Computed values

formula & space group & system & theory & remark & formation energy [eV] \\
\hline
magnesium yttrium aluminum nitride MgY2AlN & P4/mmm, tetragonal & V_Mg^0, supercell size: 30 atoms, reference: pure elements & HSE06 & doubtful: it includes the strain energy of another functional's geometry & 2.07 \\
La7Bi2SbN2 & I4/mmm, tetragonal & V_La^0 (site 3 of 3), supercell size: 24 atoms, reference: pure elements & r2SCAN+D4 & - & 1.45 \\
In6P2As3Sb & P1 & neutral In vacancy (site 6 of 6), 24-atom cell, from the pure elements & HSE06 & doubtful: it includes the strain energy of another functional's geometry & 4.19 \\
KCr5S8 & C2/m & neutral S vacancy (site 2 of 4), 28-atom cell, from the pure elements & PBEsol & not the ground state & 3.22 \\
ZrAgAl intermetallic & P31m, trigonal & Ag_i^0, supercell size: 27 atoms, reference: pure elements & PBEsol & - & 2.03 \\
Pt8PdCu2 intermetallic & P-1, triclinic & V_Cu^0, supercell size: 33 atoms, reference: pure elements & PET-OMAD-S (machine-learned potential) & - & 1.40 \\
GaAl2BAs4 & R3m & neutral Al-on-As antisite (next to 1 Al and 3 B), 32-atom cell, from the pure elements & LDA & doubtful: it includes the strain energy of another functional's geometry & 1.56 \\
Y2PtSi & Amm2 & neutral Pt vacancy, 24-atom cell, from the pure elements & r²SCAN & - & 2.81 \\
niobium rhodium indium antimonide Nb2Rh2InSb & I-42d, tetragonal & Rh_In^0, supercell size: 24 atoms, reference: pure elements & HSE06 & doubtful: it includes the strain energy of another functional's geometry & 2.77 \\
Nb2AsP & Pc, monoclinic & F_i^0, supercell size: 32 atoms, reference: pure elements & PBEsol & - & -1.07 \\
Sc4SiSe3 & I4/mmm & neutral Se vacancy (site 2 of 2), 32-atom cell, from the pure elements & r²SCAN & - & 4.40 \\
TiMo3S7Se & Pm, monoclinic & S_Mo^0 (next to 5 S and 1 Se), supercell size: 24 atoms, reference: pure elements & MACE-MPA-0 (machine-learned potential) & doubtful: it includes the strain energy of another functional's geometry & 5.27 \\
RbAgSiF6 & P312, trigonal & F_i^0, supercell size: 27 atoms, reference: pure elements & PBEsol & - & -1.34 \\
Pt3Au2Cu4 & C2/m & neutral Pt vacancy (next to 3 Au, 6 Cu and 3 Pt), 36-atom cell, from the pure elements & r²SCAN & - & 1.00 \\
vanadium aluminum nitride V2AlN & R-3m, rhombohedral & N_i^0, supercell size: 28 atoms, reference: pure elements & r²SCAN & - & -1.23 \\
hafnium chromium aluminum carbide HfCrAlC & P-6m2, hexagonal & V_Hf^0, supercell size: 32 atoms, reference: pure elements & mBEEF & doubtful: it includes the strain energy of another functional's geometry & 4.62 \\
strontium hafnium iridium oxide Sr2HfIrO6 & C2/m, monoclinic & Sr_i^0, supercell size: 30 atoms, reference: pure elements & PBEsol & doubtful & 2.24 \\
Ga3Al4P3Sb4 & Cm, monoclinic & V_Sb^0 (site 1 of 4), supercell size: 42 atoms, reference: pure elements & HSE06 & doubtful: it includes the strain energy of another functional's geometry & 3.56 \\
LiBaBi & P4/nmm & neutral Ba vacancy, 24-atom cell, from the pure elements & r2SCAN+rVV10 & doubtful & 3.64 \\
Ti5TaRu6 intermetallic & Immm, orthorhombic & Ta_Ru^0 (next to 2 Ta and 6 Ti), supercell size: 24 atoms, reference: pure elements & r2SCAN+rVV10 & - & 1.67 \\
Hf7TiC6N2 & Cm, monoclinic & C_N^0 (site 2 of 2), supercell size: 32 atoms, reference: pure elements & r²SCAN & - & 1.77 \\
indium aluminum nitride In3AlN4 & Pmn21, orthorhombic & V_In^0 (site 2 of 3), supercell size: 32 atoms, reference: pure elements & PET-OMat-S (machine-learned potential) & - & 5.69 \\
TaW3Se6Te2 & P-6m2, hexagonal & V_W^0 (next to 6 Se), supercell size: 36 atoms, reference: pure elements & TM & doubtful: it includes the strain energy of another functional's geometry & 4.83 \\
Mg8In intermetallic & I4/mmm, tetragonal & O_i^0, supercell of 27 atoms, under magnesium-rich conditions & r²SCAN & - & -4.23 \\